First-principles data

Within r2SCAN with HSE06 band edges, interstitial tantalum in wurtzite gallium(III) nitride (remark: a lower state may be missing; spin-orbit coupling matters here, and is left out; less sure for a partly filled d or f shell; an unsure finite-size correction; a charge may not be stable; the host's gap may be too narrow; the guest may have taken a host atom's site) is found to have a (+5/+4) CTL above the VBM of 0.62 eV, a (+5/+4) CTL below the CBM of 2.59 eV, a (+4/+3) CTL above the VBM of 0.78 eV and a (+4/+3) CTL below the CBM of 2.43 eV.
Within r²SCAN, vacancy-mediated manganese diffusion on the gold sublattice in face-centered cubic gold (path: the lowest for long-range travel) (remark: a rival form or path lies close; the same calculation in PBEsol missed its lab check) is found to have a ΔP_min, lowest principal value of the transition-state elastic dipole tensor less the orientational average of the ground-state one (P > 0 for expansion) of 1.5 eV, an intermediate principal component of the activation elastic dipole, saddle point minus orientation-averaged ground state (positive if it expands the crystal) of 1.7 eV and a largest principal value of the saddle-point elastic dipole tensor relative to the orientationally averaged ground-state dipole tensor (positive for lattice expansion) of 6.3 eV.
Within LAK ΔSCF on r2SCAN geometries, an In atom (neighbours O at 2.08, 2.13, 2.14, 2.16 and 2.18 Å; nearest metal In at 3.24 Å; 2.47 Å from the defect) at an O vacancy (charge +2; the missing O was bonded to 1 In, 1 Ga and 2 Zn; nearest metals Zn at 2.1 Å, In at 2.5 Å, Ga at 2.6 Å, Zn at 2.7 Å and Zn at 3.5 Å) in amorphous mixed oxide of indium, gallium and zinc in the atomic proportions 4:2:3 (remark: not checked against measurements; a learned potential made the glass; includes a lasting rearrangement of the glass; without the cell's charged background, about 0.2 eV higher per unit of positive charge) is found to have an In 3d binding energy relative to the average for indium in the defect-free film of 0.35 eV.
PhEt adsorbed on Ru(0001) (PhEt: ethylbenzene) was studied in rev-vdW-DF2 (remark: this method missed its lab check), where its adsorption energy E_ads (negative = bound) equals -2.62 eV and its E_form using CH4 gas and H2 gas as references equals 4.88 eV.
Within RPBE//rev-vdW-DF2, the conversion of adsorbed CHCHCHCHCHO and adsorbed oxygen into adsorbed CHCHCHCHCO and adsorbed OH on Rh(111) (remark: a lower path, on which other bonds change too, may exist) is found to have a ΔE‡ from the separately adsorbed reactants of 1.75 eV.
A C atom (in C7H15N2, which has no bond to the surface; bonded to H and 2 C) of reacted N,N'-dimethyl-2,4-pentanediimine (enamine) (turned into C7H15N2 (with H from the slab, with no bond to the surface)) on OH-terminated α-cristobalite SiO2(101) bearing 4.9 single Si–OH groups per square nanometer (adsorption density 0.61 nm⁻²) was studied in HSE06 ΔSCF on r2SCAN+rVV10 geometries (remark: its lab check passed, but had no case like this; other products may be lower), where its BE(C 1s) relative to E_vac of the surface prior to adsorption (single-line experimental calibration) equals 290.13 eV.
Within r2SCAN ΔSCF on r2SCAN+rVV10 geometries, a surface Al atom (bonded to 3 O, and to Cl of the adsorbate; 0.4 Å above the adsorbate-free surface's top heavy atom; one of 3 alike) beside intact adsorbed HfCl4 on bare alpha-Al2O3 (0001) (adsorption density 0.73 nm⁻²) (remark: its lab check passed, but had no case like this; its calibration, in a metal, may not carry over; at best metastable, as a reacted form is lower) is found to have a BE(Al 2p3/2) relative to E_vac of the surface prior to adsorption (single-line experimental calibration) of 79.11 eV.
The reaction F* + SiMe3(NMe2) → NMe2* + SiMe3F (SiMe3(NMe2) = (dimethylamino)trimethylsilane) on F/TiN(111) (1 ML, adsorbed at the next-layer N sites) (slab cell with a surface area of 0.93 nm²) was studied in r2SCAN+rVV10 (remark: this method missed its lab check on barriers; a higher saddle may lie on the way; a structure isn't fully relaxed), where its E_TS − E_IS, with the adsorbed state as initial state (IS) equals 2.80 eV and its ΔE_TS (vs. separated reactants) equals 2.29 eV.
Within HSE06, H interstitial in a monoclinic HfO2(010) stack sandwiched between TiN(001) electrodes, with 3.7 more O atoms per nm² (located in the electrode at a distance of 2.7 Å from interface #1, areal concentration 9.4×10¹³ cm⁻²) (remark: one site in one model; not checked against measurements) is found to have an E^f at E_F of the metal electrode, vs. H2 molecules of 2.31 eV.
Interstitial N in 4H-SiC (P63mc) (net spin 1 μB at charge 0 and 0 μB at charge -1, in a metastable form at charge 0) was studied in HSE06, where its ΔQ (0/-1) equals 4.53 amu^½ Å and its largest single-atom relaxation between charge states 0 and -1 equals 0.59 Å.
The reaction HfCl4 → HfCl3* + Cl* (dissociative adsorption) on clean Cu(111) (lateral cell area of 0.88 nm²) was studied in rev-vdW-DF2//r2SCAN+rVV10 (remark: not checked against measurements), where its energy of adsorption before reaction, with negative values for bound states equals -0.72 eV, its energy of reaction, from isolated reactants to product equals -0.68 eV and its reaction energy relative to the separated reactants, product at the best site found equals -0.73 eV.
H_i in the Ru(0001)-electrode/amorphous SiO2/Ru(0001)-electrode stack with 1.1 nm⁻² of excess O (distance to the outermost electrode plane 1.1 Å, interface 1, sheet density 10.5×10¹³ cm⁻²) was studied in LAK (remark: one site in one model; only its sign was checked against measurements), where its change in n-type Schottky barrier height, ΔSBH_n (positive with rising EWF) equals 0.02 eV.
Within r²SCAN, the carbon-carbon pair (C_N–C_Si) in β-silicon nitride (charge -3, C1 symmetry, atom: the other of the defect's two C, with 1 C, 1 N and 1 Si as neighbours) (remark: further local modes may be missing) is found to have a single-atom spring constant k_max along the stiffest direction with all other atoms clamped of 52.7 eV/Å², an on-site force constant along the intermediate principal axis (all other atoms fixed) of 31.7 eV/Å² and an on-site force constant along the softest direction (all other atoms fixed) of 16.2 eV/Å².
Within r²SCAN, an In atom (neighbours O at 2.09, 2.11, 2.16, 2.20 and 2.21 Å; nearest metal In at 3.03 Å; 6.34 Å from the defect) at an O vacancy holding one H (charge 0; as H on metal; the missing O was bonded to 2 Ga and 1 Zn; nearest metals In at 1.9 Å, Zn at 2.2 Å, Ga at 2.7 Å, In at 3.0 Å and Ga at 3.1 Å) in amorphous In-Ga-Zn oxide (In:Ga:Zn = 1:1:2) (remark: not checked against measurements; a learned potential made the glass; it may ionize in a larger cell; this method's Ga and In couplings were 30 to 70% too small in two measured radicals; the isotropic part lacks core polarization; this form is never the stable one in HSE06) is found to have an A_iso(¹¹⁵In) of 67.3 MHz, an A_min(¹¹⁵In) (hyperfine principal value of smallest magnitude) of 66.8 MHz, a ¹¹⁵In HFCC (intermediate-magnitude principal component) of 66.8 MHz and a principal ¹¹⁵In hyperfine coupling constant of greatest magnitude of 68.2 MHz.
Within rev-vdW-DF2 on r2SCAN+rVV10 geometries, one Cu atom on free-standing monolayer 1T-TiS2 with two S vacancies, one in each face and as close as they can be (remark: the same calculation in r2SCAN+rVV10 missed its lab check; includes a lasting relaxation of the sheet; the empty opening is metastable) is found to have a binding strength at the deepest site, measured from the isolated atom (positive if bound) of 3.14 eV, a relative energy of the permeation transition state (reference: isolated atom) of -2.24 eV, a relative energy of the deepest site (zero: adatom on pristine sheet) of -0.03 eV and an energy relative to an adatom on the pristine sheet at the transition state for passing through of 0.87 eV.
Within r2SCAN + a Boltzmann size-effect model, ε1-copper germanide ((100) top surface, current along [001], single crystal, fully diffuse surfaces, setting with a < b) (remark: not checked against measurements; its bulk resistivity comes from a calculation that missed its lab check) is found to have a resistivity of a 5 nm wide square wire at 295 K of 33.5 μΩ·cm, a resistivity of a 10 nm wide square wire at 295 K of 21.2 μΩ·cm and a resistivity of a 20 nm wide square wire at 295 K of 15.0 μΩ·cm.